Simulation summary

r2SCAN meta-GGA predicts that orthorhombic Au₁₄GaSb [Amm2] has an Au 5d partial density of states at the Fermi level per eV per Au atom of 0.092, a Ga 4s partial density of states at the Fermi level per eV per Ga atom of 0.11, a Ga 4p partial density of states at the Fermi level per eV per Ga atom of 0.33, a Sb 5s partial density of states at the Fermi level per eV per Sb atom of 0.074 and a Sb 5p partial density of states at the Fermi level per eV per Sb atom of 0.43. r2SCAN meta-GGA predicts that Zr2Ir [Pnma] has a Zr 4d partial density of states at the Fermi level per eV per Zr atom of 0.80 and an Ir 5d partial density of states at the Fermi level per eV per Ir atom of 0.26. r2SCAN meta-GGA predicts that CuAl2O4 [Fd-3m] has a Cu 3d partial density of states at the Fermi level per eV per Cu atom of 0.28, an Al 3p partial density of states at the Fermi level per eV per Al atom of 0.001 and an O 2p partial density of states at the Fermi level per eV per O atom of 0.046. r2SCAN meta-GGA predicts that orthorhombic LaYGaSn [Amm2] has a Sn 5p partial density of states at the Fermi level per eV per Sn atom of 0.12. r2SCAN meta-GGA gives hexagonal Ti₄GeSbN₂ [P6̄m2] a Ti 3d partial density of states at the Fermi level per eV per Ti atom of 1.31, a Ge 4s partial density of states at the Fermi level per eV per Ge atom of 0.023, a Ge 4p partial density of states at the Fermi level per eV per Ge atom of 0.29, a Sb 5s partial density of states at the Fermi level per eV per Sb atom of 0.020, a Sb 5p partial density of states at the Fermi level per eV per Sb atom of 0.54 and a N 2p partial density of states at the Fermi level per eV per N atom of 0.072. r2SCAN meta-GGA gives PdCuAg [C2/m] a Pd 4d partial density of states at the Fermi level per eV per Pd atom of 0.27, a Cu 3d partial density of states at the Fermi level per eV per Cu atom of 0.11 and an Ag 4d partial density of states at the Fermi level per eV per Ag atom of 0.050. r2SCAN meta-GGA gives orthorhombic LaAgAl₂ [Cmcm] a La 5d partial density of states at the Fermi level per eV per La atom of 1.10, a La 4f partial density of states at the Fermi level per eV per La atom of 0.078, an Ag 4d partial density of states at the Fermi level per eV per Ag atom of 0.091 and an Al 3p partial density of states at the Fermi level per eV per Al atom of 0.48. r2SCAN meta-GGA predicts that Zr2Mn4Al3C3 [C2/c] has a Zr 4d partial density of states at the Fermi level per eV per Zr atom of 0.43, a Mn 3d partial density of states at the Fermi level per eV per Mn atom of 0.59, an Al 3p partial density of states at the Fermi level per eV per Al atom of 0.12 and a C 2p partial density of states at the Fermi level per eV per C atom of 0.11. r2SCAN meta-GGA gives monoclinic Sc₄W₂Al₃C₃ [C2/c] a Sc 3d partial density of states at the Fermi level per eV per Sc atom of 0.48, a W 5d partial density of states at the Fermi level per eV per W atom of 0.64, an Al 3p partial density of states at the Fermi level per eV per Al atom of 0.29 and a C 2p partial density of states at the Fermi level per eV per C atom of 0.12. r2SCAN meta-GGA predicts that trigonal LiMg₃Rh₂ [P3̄m1] has a Rh 4d partial density of states at the Fermi level per eV per Rh atom of 0.38. r2SCAN meta-GGA gives orthorhombic FePd₃Cu₂ [Cmmm] a Fe 3d partial density of states at the Fermi level per eV per Fe atom of 1.08, a Pd 4d partial density of states at the Fermi level per eV per Pd atom of 0.25 and a Cu 3d partial density of states at the Fermi level per eV per Cu atom of 0.14. r2SCAN meta-GGA gives orthorhombic Ca₂YIn₂ [Pnma] a Ca 3d partial density of states at the Fermi level per eV per Ca atom of 0.40, an Y 4d partial density of states at the Fermi level per eV per Y atom of 0.76, an In 5s partial density of states at the Fermi level per eV per In atom of 0.015 and an In 5p partial density of states at the Fermi level per eV per In atom of 0.48.